crystal & space group & case & method & result \\
\hline
Ga1 La3 O1 & P4/mmm, no. 123 & - & r2SCAN+SOC & DOS within ~0.4 eV of E$_F$ 0.850 states/eV per atom \\
N1 Ni2 Sb2 Sr2 & P-1, no. 2 & - & r2SCAN+rVV10 & DOS within ~0.4 eV of E$_F$ 0.548 states/eV per atom \\
S2 Te4 Zr3 & P3m1, no. 156 & Se atom occupying a S lattice site (site 1 of 2), with 25% selenium & v2-sregTM & DOS within ~0.4 eV of E$_F$ 0.264 states/eV per atom \\
A15 V$_3$Au & - & As atom occupying an Au lattice site, sublattice concentration 1/8 & DFT (LDA) & DOS within ~0.4 eV of E$_F$ 1.328 states/eV per atom \\
Ni1 Ru1 Sc1 Zn1 & F-43m, no. 216 & - & hybrid DFT (HSE06) & DOS within ~0.4 eV of E$_F$ 0.425 states/eV per atom \\
C2 Ge5 Si5 Sn2 & P1, no. 1 & - & GFN1-xTB (tight binding) & DOS within ~0.4 eV of E$_F$ 0.136 states/eV per atom \\
Ni5 Pd1 Se8 & I-4m2, no. 119 & - & DFT (r2SCAN) & DOS within ~0.4 eV of E$_F$ 0.572 states/eV per atom \\
B1 Ba1 P1 Ru2 & I4mm, no. 107 & neutral B interstitial, 25-atom supercell & hybrid DFT (HSE06) & DOS within ~0.4 eV of E$_F$ 0.336 states/eV per atom \\
Au1 Ba2 Sb1 & P4/mmm, no. 123 & Sr atom occupying a Ba lattice site, with 12.5% strontium & hybrid DFT (HSE06) & DOS within ~0.4 eV of E$_F$ 0.293 states/eV per atom \\
RuCo2Cu & P4/mmm & - & r2SCAN+rVV10 & DOS within ~0.4 eV of E$_F$ 0.534 states/eV per atom; spin polarization near the Fermi level -21.86 %; maximum spin magnetic moment on a single atom 2.130 μ_B \\
Ni1 S1 Se1 & P2$_1$3, no. 198 & - & optB88-vdW & DOS within ~0.4 eV of E$_F$ 0.695 states/eV per atom \\
Ge3 Hf5 & P6$_3$/mcm, no. 193 & In atom occupying a Hf lattice site (8-fold site), sublattice concentration 1/20 & optPBE-vdW & DOS within ~0.4 eV of E$_F$ 0.575 states/eV per atom \\
Ca5 In1 Si2 & Fmmm, no. 69 & neutral Ca antisite on the In site, 32-atom supercell & MS0 & DOS within ~0.4 eV of E$_F$ 0.462 states/eV per atom \\
Pt3 S1 Se4 Te1 & P3m1, no. 156 & - & rVV10 & DOS within ~0.4 eV of E$_F$ 0.312 states/eV per atom \\
Hf1 Mo1 Si1 & P31m, no. 157 & - & DFT (r2SCAN) & DOS within ~0.4 eV of E$_F$ 0.830 states/eV per atom \\
Au2 Ga2 Y1 & Cmme, no. 67 & Zn atom occupying a Ga lattice site (4-fold site), sublattice concentration 1/12 & DFT (r2SCAN) & DOS within ~0.4 eV of E$_F$ 0.407 states/eV per atom \\